First-principles data

tantalum impurity at the Σ5 (210)[001] symmetric tilt boundary in fcc iridium, dopant on Ir site, 1.21 dopant atoms/nm²; r2SCAN + Landauer transport (remark: this method missed its lab check on pure metals' clean boundaries; may not be converged); segregation-induced change in GB specific resistance 0.077 fΩ m²; areal resistance 0.533 fΩ m²; mean electron reflectance 52.2 %; Landauer–Büttiker conductance per unit area 0.9805 ×10¹⁵ S/m²
Si at the (11-21)[1-100] symmetric tilt grain boundary in hcp Ru, dopant on Ru site, 1.19 dopant atoms/nm²; LAK + Landauer transport (remark: the same calculation in r2SCAN missed its lab check on pure metals' clean boundaries; may not be converged); segregation-induced change in GB specific resistance 0.088 fΩ m²; areal resistance 0.486 fΩ m²; mean electron reflectance 43.3 %; Landauer–Büttiker conductance per unit area 0.8900 ×10¹⁵ S/m²
Al at the Σ3 (111)[1-10] symmetric tilt grain boundary in bcc Mo, substituting for Mo, 1.45 solute atoms per nm²; PBEsol + Landauer transport (remark: the same calculation in r2SCAN missed its lab check on pure metals' clean boundaries; may not be converged); segregation-induced change in GB specific resistance 0.043 fΩ m²; areal resistance 0.815 fΩ m²; mean electron reflectance 50.5 %; Landauer–Büttiker conductance per unit area 0.6198 ×10¹⁵ S/m²
C substituting for Si at the Σ11 (113)[1-10] symmetric tilt grain boundary in fluorite CoSi2, 1.07 solute atoms per nm²; PBEsol + Landauer transport (remark: the same calculation in r2SCAN missed its lab check on pure metals' clean boundaries); segregation-induced change in GB specific resistance 0.080 fΩ m²; areal resistance 1.93 fΩ m²; mean electron reflectance 61.0 %; Landauer–Büttiker conductance per unit area 0.3159 ×10¹⁵ S/m²
fcc Cu Σ13 (510)[001] symmetric tilt GB with S at the boundary, dopant on Cu site, 3.07 dopant atoms/nm²; r2SCAN + Landauer transport (remark: this method missed its lab check on pure metals' clean boundaries; may not be converged); segregation-induced change in GB specific resistance 0.34 fΩ m²; areal resistance 0.453 fΩ m²; mean electron reflectance 33.8 %; Landauer–Büttiker conductance per unit area 0.7474 ×10¹⁵ S/m²
substitutional Ti on Sc sites at the Σ5 (210)[001] STGB in L1₂ Al₃Sc, 2.68 at/nm² of solute; r2SCAN + Landauer transport (remark: this method missed its lab check on pure metals' clean boundaries; may not be converged); segregation-induced change in GB specific resistance 0.14 fΩ m²; areal resistance 1.67 fΩ m²; mean electron reflectance 49.1 %; Landauer–Büttiker conductance per unit area 0.2932 ×10¹⁵ S/m²
Al-substituted Σ27 (1 -4 1)/(-11 -4 5) asymmetric boundary (Ni site, θ = 35.4°) of CsCl-type NiAl, 1.92 antisites per square nanometer, most stable of the structures examined; PBEsol + Landauer transport (remark: the same calculation in r2SCAN missed its lab check on pure metals' clean boundaries; includes any change in the boundary's own structure); segregation-induced change in GB specific resistance -0.017 fΩ m²
fcc Rh Σ27 (1 -4 1)/(-11 -4 5) asymmetric grain boundary (θ = 35.4°) with interstitial O, stability rank 2 (of 146 sites, from the most stable down) by ML interatomic potential, 1.09 solute atoms per nm² of area; LAK + Landauer transport (remark: the same calculation in r2SCAN missed its lab check on pure metals' clean boundaries); segregation-induced change in GB specific resistance 0.028 fΩ m²; areal resistance 0.460 fΩ m²; mean probability of electron backscattering into the (1 -4 1) grain for incidence from that grain 52.5 %; mean probability of electron backscattering into the (-11 -4 5) grain for incidence from that grain 52.0 %; Landauer–Büttiker conductance per unit area 1.135 ×10¹⁵ S/m²
interstitial C at the Σ7 (321)[-111] symmetric tilt grain boundary in CsCl-type RuAl, 3.0 at/nm² of solute; LAK + Landauer transport (remark: the same calculation in r2SCAN missed its lab check on pure metals' clean boundaries; the functionals differ widely on the added resistance; may not be converged); segregation-induced change in GB specific resistance -0.060 fΩ m²; areal resistance 1.12 fΩ m²; mean electron reflectance 60.4 %; Landauer–Büttiker conductance per unit area 0.5393 ×10¹⁵ S/m²
interstitial O solute at the (011) twin grain boundary in C54-type TiSi₂, 3.53 at./nm² of solute, a < b < c; LAK + Landauer transport (remark: the same calculation in r2SCAN missed its lab check on pure metals' clean boundaries); segregation-induced change in GB specific resistance 0.862 fΩ m²; areal resistance 1.67 fΩ m²; mean electron reflectance 50.8 %; Landauer–Büttiker conductance per unit area 0.3034 ×10¹⁵ S/m²